DFT results

Calculations on CuNb₂O₆ [#5] with DFT (r2SCAN) (remark: without LO-TO splitting) yield a highest optical phonon frequency at Γ of 864 cm-1.
With r2SCAN+rVV10, we obtain for PdAuF6 [P-1] (at 300 K) a median mean free path of heat-carrying phonons of 11 nm, a median group velocity v_g of the heat carriers of 2.1 km/s and a thermal-conductivity-weighted median phonon lifetime of 5.1 ps.
With hybrid DFT (HSE06), we obtain for hole transport in Hf₇O₁₆Ti [#2] a S at carrier concentration 1e+18 cm⁻³ and T = 300 K of 676 μV/K, a S at carrier concentration 1e+19 cm⁻³ and T = 300 K of 478 μV/K, a S at carrier concentration 1e+20 cm⁻³ and T = 300 K of 283 μV/K and a S at carrier concentration 1e+21 cm⁻³ and T = 300 K of 97 μV/K.
Calculations on hole transport in AgS₂Sc [#164] with HSE06+SOC yield a (PF/τ)_max (300 K) of 40 ×10¹⁰ W/(m K² s), a (PF/τ)_max (600 K) of 100 ×10¹⁰ W/(m K² s) and a (PF/τ)_max (900 K) of 150 ×10¹⁰ W/(m K² s).
With r2SCAN+rVV10, we obtain for Ga₂PSb [#115] (at T = 300 K) a median mean free path of heat-carrying phonons of 240 nm, a median group velocity v_g of the heat carriers of 2.4 km/s and a thermal-conductivity-weighted median phonon lifetime of 96 ps.
With r2SCAN+U, we obtain for CrO₆PtSb [#102] (at T = 600 K) a frequency at which the normalised accumulated lattice thermal conductivity reaches 50% of 92 cm-1 and a frequency at which the normalised accumulated lattice thermal conductivity reaches 90% of 174 cm-1.
With r2SCAN+rVV10, we obtain for Rb4In2S5 [P-1] a square root of the a-axis mean-square displacement of Rb at 298 K of 0.235 Å, a root-mean-square displacement of rubidium atoms along b at 298 K of 0.162 Å, an rms displacement of Rb along c at 298 K of 0.169 Å, a square root of the a-axis mean-square displacement of In at 298 K of 0.139 Å, a root-mean-square displacement of indium atoms along b at 298 K of 0.127 Å and an rms displacement of In along c at 298 K of 0.121 Å.
With r2SCAN+rVV10, we obtain for BiBr2Cl [C2/m] a maximum phonon frequency of 232 cm-1 and an ω_LO,max at Γ of 232 cm-1.
With r2SCAN+U, we obtain for Ba₂Cl₂NiO₁₀Te₄ [#2] (at T = 600 K) a κ_L,a of 1.1 W/mK, a κ_ph ∥ b of 0.85 W/mK and a lattice thermal conductivity along the c axis of 1.3 W/mK.
Calculations on Cs₂F₆Si [#225] with hybrid DFT (HSE06) yield a high-frequency dielectric constant of 1.94, a refr. index of 1.39, a birefringence of 0.000, a reflectivity below the band gap of 0.027 and a high-frequency polarizability α_∞ of 9.99 Å³ per formula unit. When Cs2F6Si (Fm-3m) is measured, the refractive index is 1.391 (cubic, at 589 nm).
Calculations on BaIr2P2 [I4/mmm] with PBEsol+SOC yield a ħΩ_p of 4.1 eV, a square root of the mean-square Fermi velocity of 0.48 ×10⁶ m/s, an electron–phonon coupling-weighted log-average phonon energy ħω_log of 15 meV, an Allen–Dynes root-mean-square phonon frequency ω_2 of 23 meV, a λ⟨ω²⟩ of 300 meV² and an energy below which phonons contribute 50% of the EPC constant λ of 13 meV.
Calculations on Al₉BCaO₁₈Zr [#176] with DFT (r2SCAN) yield an rms displacement of Ca along c at 298 K of 0.168 Å, a square root of the mean-square displacement (MSD) of Ca along an axis normal to c at 298 K of 0.067 Å, an rms displacement of Al along c at 298 K of 0.053 Å, a square root of the mean-square displacement (MSD) of Al along an axis normal to c at 298 K of 0.058 Å, an rms displacement of Zr along c at 298 K of 0.050 Å and a square root of the mean-square displacement (MSD) of Zr along an axis normal to c at 298 K of 0.049 Å.
Calculations on Sc5Ge4 [Pnma] with DFT (r2SCAN) yield a square root of the per-axis mean-square displacement (MSD) of Sc at 298 K of 0.085 Å and a square root of the per-axis mean-square displacement (MSD) of Ge at 298 K of 0.083 Å.
With HSE06+SOC, we obtain for holes in PtAlTaO6 [P42nm] a S at carrier concentration 1e+18 cm⁻³ and T = 900 K of 822 μV/K, a S at carrier concentration 1e+19 cm⁻³ and T = 900 K of 624 μV/K, a S at carrier concentration 1e+20 cm⁻³ and T = 900 K of 425 μV/K and a S at carrier concentration 1e+21 cm⁻³ and T = 900 K of 225 μV/K.
With r2SCAN+SOC, we obtain for AlCuHfS₄ [#74] (remark: The undoped crystal's own electrons and holes change the coefficient by 10 μV/K or more up to 10¹⁹ per cm³ at 600 K and up to 10²⁰ at 900 K, and the second set's often at heavier doping and lower temperature too. Those values, of which some even have their sign reversed, hang on the gap, and on giving electrons and holes the same relaxation time. r2SCAN usually makes a gap too narrow. HSE06 gives these bands a gap of 1.08 eV) a Seebeck coefficient along a at zero doping and T = 300 K of -409 μV/K, a Seebeck coefficient along a at zero doping and T = 600 K of -189 μV/K, a Seebeck coefficient along a at zero doping and T = 900 K of -137 μV/K, an undoped thermopower at 300 K with ∇T along b of -197 μV/K, an undoped thermopower at 600 K with ∇T along b of -69 μV/K and an undoped thermopower at 900 K with ∇T along b of -57 μV/K.
With r2SCAN+rVV10, we obtain for Ba₃BiO [#221] a square root of the per-axis mean-square displacement (MSD) of Ba at 0 K of 0.043 Å, a square root of the per-axis mean-square displacement (MSD) of Bi at 0 K of 0.038 Å and a square root of the per-axis mean-square displacement (MSD) of O at 0 K of 0.068 Å.